First-principles data

amorphous Hf76Al14Si5Zr5 oxynitride with 33% N
functional: r²SCAN+rVV10
remark: a learned potential made the glass
density (d): 8.734 g cm⁻³
tensile modulus: 165 GPa
mean cationic coordination number ⟨CN⟩: 5.80
mean bond distance: 2.086 Å
energy of formation from the elements: -2.91 eV/atom

a-SiO2–Al2O3–ZrO2–Na2O (64.3 mol% SiO2, 9.9 mol% Al2O3, 18.7 mol% ZrO2, 7 mol% Na2O)
functional: r²SCAN+rVV10
remark: a learned potential made the glass
density (d): 2.850 g cm⁻³
tensile modulus: 70.7 GPa
mean cationic coordination number ⟨CN⟩: 4.52
mean bond distance: 1.868 Å
energy of formation from the elements: -3.06 eV/atom

a-Si0.78Zr0.22O1.43N0.38
functional: r²SCAN+rVV10
remark: a learned potential made the glass
density (d): 3.198 g cm⁻³
tensile modulus: 101 GPa
mean cationic coordination number ⟨CN⟩: 4.36
mean bond distance: 1.784 Å
energy of formation from the elements: -2.63 eV/atom

amorphous Ta84Hf16 oxide
functional: r²SCAN+rVV10
remark: a learned potential made the glass
density (d): 7.834 g cm⁻³
tensile modulus: 107 GPa
mean cationic coordination number ⟨CN⟩: 5.78
mean bond distance: 1.987 Å
energy of formation from the elements: -3.12 eV/atom

a-HfO2–SiO2–Al2O3 (71.9 mol% HfO2, 24 mol% SiO2, 4.2 mol% Al2O3)
functional: r²SCAN+rVV10
remark: a learned potential made the glass
density (d): 7.402 g cm⁻³
tensile modulus: 131 GPa
mean cationic coordination number ⟨CN⟩: 5.66
mean bond distance: 2.009 Å
energy of formation from the elements: -3.49 eV/atom

amorphous Co65B30Fe5
functional: DFT-r2SCAN
remark: a learned potential made the glass
density (d): 8.024 g cm⁻³
CN_avg: 12.0
mean bond distance: 2.353 Å
energy of formation from the elements: -0.0186 eV/atom

amorphous Fe61Co18Ta7P14 alloy (at.%)
functional: DFT-r2SCAN
remark: a learned potential made the glass
density (d): 8.468 g cm⁻³
CN_avg: 12.5
mean bond distance: 2.587 Å
energy of formation from the elements: -0.0786 eV/atom

a-Ta2O5–HfO2–SiO2–SrO (34.2 mol% Ta2O5, 25.5 mol% HfO2, 21.5 mol% SiO2, 18.8 mol% SrO)
functional: r²SCAN+rVV10
remark: a learned potential made the glass
density (d): 6.600 g cm⁻³
tensile modulus: 83.0 GPa
mean cationic coordination number ⟨CN⟩: 5.67
mean bond distance: 2.063 Å
energy of formation from the elements: -3.20 eV/atom